DFT results

When holes in Cu3P (P63cm) is calculated with r2SCAN+SOC (remark: The undoped crystal's own electrons and holes change the coefficient by 10 μV/K or more up to 10²¹ per cm³ at 300 K, up to 10²¹ at 600 K and up to 10²¹ at 900 K, and the second set's often at heavier doping and lower temperature too. Those values hang on the overlap, and on giving electrons and holes the same relaxation time. r2SCAN can close a real gap), the Seebeck coefficient at 600 K (doping 1e+18 per cm³) is 41 μV/K, the Seebeck coefficient at 600 K (doping 1e+19 per cm³) is 41 μV/K, the Seebeck coefficient at 600 K (doping 1e+20 per cm³) is 44 μV/K and the Seebeck coefficient at 600 K (doping 1e+21 per cm³) is 39 μV/K.
We ran r2SCAN+SOC on p-type carriers in intermetallic Pt₂CuAl (P4/mmm) (remark: The undoped crystal's own electrons and holes change the coefficient by 10 μV/K or more up to 10²¹ per cm³ at 300 K, up to 10²¹ at 600 K and up to 10²¹ at 900 K, and the second set's often at heavier doping and lower temperature too. Those values hang on the overlap, and on giving electrons and holes the same relaxation time) and found that its Seebeck coefficient at 600 K (doping 1e+18 per cm³) is 10 μV/K, its Seebeck coefficient at 600 K (doping 1e+19 per cm³) is 10 μV/K, its Seebeck coefficient at 600 K (doping 1e+20 per cm³) is 10 μV/K and its Seebeck coefficient at 600 K (doping 1e+21 per cm³) is 10 μV/K.
When electrons in PtOF2 (Pca21) is calculated with HSE06+SOC, the Seebeck coefficient at 600 K (doping 1e+18 per cm³) is -665 μV/K, the Seebeck coefficient at 600 K (doping 1e+19 per cm³) is -467 μV/K, the Seebeck coefficient at 600 K (doping 1e+20 per cm³) is -272 μV/K and the Seebeck coefficient at 600 K (doping 1e+21 per cm³) is -108 μV/K.
We ran r2SCAN+SOC on electron transport in yttrium(III) nitride (P6₃/mmc) and found that its Seebeck coefficient at 600 K (doping 1e+18 per cm³) is -532 μV/K, its Seebeck coefficient at 600 K (doping 1e+19 per cm³) is -335 μV/K, its Seebeck coefficient at 600 K (doping 1e+20 per cm³) is -154 μV/K and its Seebeck coefficient at 600 K (doping 1e+21 per cm³) is -44 μV/K.
We ran HSE06+SOC on holes in Ca3V2O8 (C2/m) and found that its Seebeck coefficient at 600 K (doping 1e+18 per cm³) is 794 μV/K, its Seebeck coefficient at 600 K (doping 1e+19 per cm³) is 595 μV/K, its Seebeck coefficient at 600 K (doping 1e+20 per cm³) is 398 μV/K and its Seebeck coefficient at 600 K (doping 1e+21 per cm³) is 210 μV/K.
When electrons in HgZnSeS (R3m) is calculated with HSE06+SOC, the Seebeck coefficient at 600 K (doping 1e+18 per cm³) is -302 μV/K and the Seebeck coefficient at 600 K (doping 1e+19 per cm³) is -131 μV/K.
We ran r2SCAN+SOC on electrons in Ag2Mo3Te3O16 (C2) and found that its Seebeck coefficient at 600 K (doping 1e+18 per cm³) is -690 μV/K, its Seebeck coefficient at 600 K (doping 1e+19 per cm³) is -492 μV/K, its Seebeck coefficient at 600 K (doping 1e+20 per cm³) is -295 μV/K and its Seebeck coefficient at 600 K (doping 1e+21 per cm³) is -110 μV/K.
When p-type carriers in CsAlF₄·2H₂O (C2/c) is calculated with r2SCAN+SOC (remark: The holes are so heavy that they may hop rather than move in bands, which the calculation assumes), the Seebeck coefficient at 600 K (doping 1e+18 per cm³) is 826 μV/K, the Seebeck coefficient at 600 K (doping 1e+19 per cm³) is 628 μV/K, the Seebeck coefficient at 600 K (doping 1e+20 per cm³) is 430 μV/K and the Seebeck coefficient at 600 K (doping 1e+21 per cm³) is 232 μV/K.
When p-type carriers in ordered Ba₀.₅Ca₀.₅As (P6̄m2) is calculated with r2SCAN+SOC (remark: The undoped crystal's own electrons and holes change the coefficient by 10 μV/K or more up to 10¹⁸ per cm³ at 300 K, up to 10¹⁹ at 600 K and up to 10²⁰ at 900 K, and the second set's often at heavier doping and lower temperature too. Those values, of which some even have their sign reversed, hang on the gap, and on giving electrons and holes the same relaxation time. r2SCAN usually makes a gap too narrow. HSE06 gives these bands a gap of 0.44 eV), the Seebeck coefficient at 600 K (doping 1e+18 per cm³) is -123 μV/K, the Seebeck coefficient at 600 K (doping 1e+19 per cm³) is 27 μV/K, the Seebeck coefficient at 600 K (doping 1e+20 per cm³) is 176 μV/K and the Seebeck coefficient at 600 K (doping 1e+21 per cm³) is 84 μV/K.
When electron transport in Ba₂BiTaO₆ (barium bismuth tantalum oxide) (C2/m) is calculated with HSE06+SOC, the Seebeck coefficient at 600 K (doping 1e+18 per cm³) is -564 μV/K, the Seebeck coefficient at 600 K (doping 1e+19 per cm³) is -371 μV/K, the Seebeck coefficient at 600 K (doping 1e+20 per cm³) is -208 μV/K and the Seebeck coefficient at 600 K (doping 1e+21 per cm³) is -93 μV/K.
We ran HSE06+SOC on p-type carriers in Na₅GaGe₂ (sodium gallium germanide) (P2₁/m) and found that its Seebeck coefficient at 600 K (doping 1e+18 per cm³) is -59 μV/K, its Seebeck coefficient at 600 K (doping 1e+19 per cm³) is 439 μV/K, its Seebeck coefficient at 600 K (doping 1e+20 per cm³) is 285 μV/K and its Seebeck coefficient at 600 K (doping 1e+21 per cm³) is 132 μV/K.
We ran r2SCAN+SOC on p-type carriers in rubidium silicofluoride (Fm3̄m) (remark: The holes are so heavy that they may hop rather than move in bands, which the calculation assumes) and found that its Seebeck coefficient at 600 K (doping 1e+18 per cm³) is 900 μV/K, its Seebeck coefficient at 600 K (doping 1e+19 per cm³) is 701 μV/K, its Seebeck coefficient at 600 K (doping 1e+20 per cm³) is 503 μV/K and its Seebeck coefficient at 600 K (doping 1e+21 per cm³) is 303 μV/K.
When p-type carriers in Ba₃CaGe₂O₈ (P3̄m1) is calculated with r2SCAN+SOC (remark: The holes are so heavy that they may hop rather than move in bands, which the calculation assumes), the Seebeck coefficient at 600 K (doping 1e+18 per cm³) is 862 μV/K, the Seebeck coefficient at 600 K (doping 1e+19 per cm³) is 664 μV/K, the Seebeck coefficient at 600 K (doping 1e+20 per cm³) is 466 μV/K and the Seebeck coefficient at 600 K (doping 1e+21 per cm³) is 271 μV/K.
We ran HSE06+SOC on electron transport in GaOF (P4₁2₁2) and found that its Seebeck coefficient at 600 K (doping 1e+18 per cm³) is -458 μV/K, its Seebeck coefficient at 600 K (doping 1e+19 per cm³) is -264 μV/K and its Seebeck coefficient at 600 K (doping 1e+20 per cm³) is -99 μV/K.
We ran HSE06+SOC on electrons in CaInBr3 (Cmcm) and found that its Seebeck coefficient at 600 K (doping 1e+18 per cm³) is -562 μV/K, its Seebeck coefficient at 600 K (doping 1e+19 per cm³) is -369 μV/K, its Seebeck coefficient at 600 K (doping 1e+20 per cm³) is -214 μV/K and its Seebeck coefficient at 600 K (doping 1e+21 per cm³) is -116 μV/K.
When holes in MgHgSn2P4 (I-4) is calculated with HSE06+SOC, the Seebeck coefficient at 600 K (doping 1e+18 per cm³) is 634 μV/K, the Seebeck coefficient at 600 K (doping 1e+19 per cm³) is 436 μV/K, the Seebeck coefficient at 600 K (doping 1e+20 per cm³) is 248 μV/K and the Seebeck coefficient at 600 K (doping 1e+21 per cm³) is 97 μV/K.
We ran r2SCAN+SOC on electron transport in Tl₂CdSnTe₄ (thallium cadmium tin telluride) (I4̄2m) (remark: The undoped crystal's own electrons and holes change the coefficient by 10 μV/K or more up to 10¹⁸ per cm³ at 600 K and up to 10¹⁹ at 900 K, and the second set's often at heavier doping and lower temperature too. Those values hang on the gap, and on giving electrons and holes the same relaxation time. r2SCAN usually makes a gap too narrow. HSE06 gives these bands a gap of 0.68 eV) and found that its Seebeck coefficient at 600 K (doping 1e+18 per cm³) is -479 μV/K, its Seebeck coefficient at 600 K (doping 1e+19 per cm³) is -355 μV/K, its Seebeck coefficient at 600 K (doping 1e+20 per cm³) is -183 μV/K and its Seebeck coefficient at 600 K (doping 1e+21 per cm³) is -64 μV/K.
We ran r2SCAN+SOC on p-type carriers in Ag₂Si₂O₅ (Pbcn) and found that its Seebeck coefficient at 600 K (doping 1e+18 per cm³) is 780 μV/K, its Seebeck coefficient at 600 K (doping 1e+19 per cm³) is 582 μV/K, its Seebeck coefficient at 600 K (doping 1e+20 per cm³) is 384 μV/K and its Seebeck coefficient at 600 K (doping 1e+21 per cm³) is 187 μV/K.
We ran r2SCAN+SOC on electron transport in ordered AlSb₀.₅P₀.₅ (P4̄m2) (remark: The undoped crystal's own electrons and holes change the coefficient by 10 μV/K or more up to 10¹⁸ per cm³ at 900 K, and the second set's often at heavier doping and lower temperature too. Those values hang on the gap, and on giving electrons and holes the same relaxation time. r2SCAN usually makes a gap too narrow. HSE06 gives these bands a gap of 1.05 eV) and found that its Seebeck coefficient at 600 K (doping 1e+18 per cm³) is -480 μV/K, its Seebeck coefficient at 600 K (doping 1e+19 per cm³) is -287 μV/K and its Seebeck coefficient at 600 K (doping 1e+20 per cm³) is -122 μV/K.
When electrons in SrCa(CO3)2 (Pmc21) is calculated with HSE06+SOC, the Seebeck coefficient at 600 K (doping 1e+18 per cm³) is -595 μV/K, the Seebeck coefficient at 600 K (doping 1e+19 per cm³) is -398 μV/K, the Seebeck coefficient at 600 K (doping 1e+20 per cm³) is -212 μV/K and the Seebeck coefficient at 600 K (doping 1e+21 per cm³) is -87 μV/K.
We ran r2SCAN+SOC on electron transport in CsLi₂Cl₃ (cesium lithium chloride) (Pbcn) and found that its Seebeck coefficient at 600 K (doping 1e+18 per cm³) is -473 μV/K, its Seebeck coefficient at 600 K (doping 1e+19 per cm³) is -278 μV/K and its Seebeck coefficient at 600 K (doping 1e+20 per cm³) is -111 μV/K.
When holes in R-Nb2O5 (C2/m) is calculated with HSE06+SOC, the Seebeck coefficient at 600 K (doping 1e+18 per cm³) is 770 μV/K, the Seebeck coefficient at 600 K (doping 1e+19 per cm³) is 572 μV/K, the Seebeck coefficient at 600 K (doping 1e+20 per cm³) is 375 μV/K and the Seebeck coefficient at 600 K (doping 1e+21 per cm³) is 191 μV/K.
We ran HSE06+SOC on electron transport in SBN50 (P4/mmm) and found that its Seebeck coefficient at 600 K (doping 1e+18 per cm³) is -649 μV/K, its Seebeck coefficient at 600 K (doping 1e+19 per cm³) is -452 μV/K, its Seebeck coefficient at 600 K (doping 1e+20 per cm³) is -263 μV/K and its Seebeck coefficient at 600 K (doping 1e+21 per cm³) is -104 μV/K.
We ran HSE06+SOC on holes in CsSb2F7 (C2/c) and found that its Seebeck coefficient at 600 K (doping 1e+18 per cm³) is 688 μV/K, its Seebeck coefficient at 600 K (doping 1e+19 per cm³) is 490 μV/K, its Seebeck coefficient at 600 K (doping 1e+20 per cm³) is 292 μV/K and its Seebeck coefficient at 600 K (doping 1e+21 per cm³) is 100 μV/K.
When electron transport in orthorhombic potassium calcium trifluoride (Pnma) is calculated with HSE06+SOC, the Seebeck coefficient at 600 K (doping 1e+18 per cm³) is -508 μV/K, the Seebeck coefficient at 600 K (doping 1e+19 per cm³) is -312 μV/K and the Seebeck coefficient at 600 K (doping 1e+20 per cm³) is -135 μV/K.
When electron transport in lutetium stannate (Fd3̄m) is calculated with r2SCAN+SOC, the Seebeck coefficient at 600 K (doping 1e+18 per cm³) is -443 μV/K, the Seebeck coefficient at 600 K (doping 1e+19 per cm³) is -250 μV/K and the Seebeck coefficient at 600 K (doping 1e+20 per cm³) is -92 μV/K.
When electron transport in Cu₂ZnSiSe₃S (Cm) is calculated with r2SCAN+SOC, the Seebeck coefficient at 600 K (doping 1e+18 per cm³) is -358 μV/K, the Seebeck coefficient at 600 K (doping 1e+19 per cm³) is -177 μV/K and the Seebeck coefficient at 600 K (doping 1e+20 per cm³) is -92 μV/K.
We ran HSE06+SOC on electron transport in La₃RuI₃ (lanthanum ruthenium iodide) (P2₁/m) and found that its Seebeck coefficient at 600 K (doping 1e+18 per cm³) is 44 μV/K, its Seebeck coefficient at 600 K (doping 1e+19 per cm³) is 30 μV/K, its Seebeck coefficient at 600 K (doping 1e+20 per cm³) is -91 μV/K and its Seebeck coefficient at 600 K (doping 1e+21 per cm³) is -68 μV/K.
When holes in Li3B7O12 (P-1) is calculated with r2SCAN+SOC (remark: The holes are so heavy that they may hop rather than move in bands, which the calculation assumes), the Seebeck coefficient at 600 K (doping 1e+18 per cm³) is 751 μV/K, the Seebeck coefficient at 600 K (doping 1e+19 per cm³) is 552 μV/K, the Seebeck coefficient at 600 K (doping 1e+20 per cm³) is 353 μV/K and the Seebeck coefficient at 600 K (doping 1e+21 per cm³) is 150 μV/K.
We ran HSE06+SOC on p-type carriers in chalcopyrite zinc tin diphosphide (I4̄2d) and found that its Seebeck coefficient at 600 K (doping 1e+18 per cm³) is 610 μV/K, its Seebeck coefficient at 600 K (doping 1e+19 per cm³) is 413 μV/K, its Seebeck coefficient at 600 K (doping 1e+20 per cm³) is 227 μV/K and its Seebeck coefficient at 600 K (doping 1e+21 per cm³) is 79 μV/K.
We ran r2SCAN+SOC on electrons in LaY2ScSe6 (R3) and found that its Seebeck coefficient at 600 K (doping 1e+18 per cm³) is -767 μV/K, its Seebeck coefficient at 600 K (doping 1e+19 per cm³) is -569 μV/K, its Seebeck coefficient at 600 K (doping 1e+20 per cm³) is -371 μV/K and its Seebeck coefficient at 600 K (doping 1e+21 per cm³) is -181 μV/K.
We ran HSE06+SOC on electron transport in strontium pyroniobate (Cmc2₁) and found that its Seebeck coefficient at 600 K (doping 1e+18 per cm³) is -634 μV/K, its Seebeck coefficient at 600 K (doping 1e+19 per cm³) is -436 μV/K, its Seebeck coefficient at 600 K (doping 1e+20 per cm³) is -245 μV/K and its Seebeck coefficient at 600 K (doping 1e+21 per cm³) is -105 μV/K.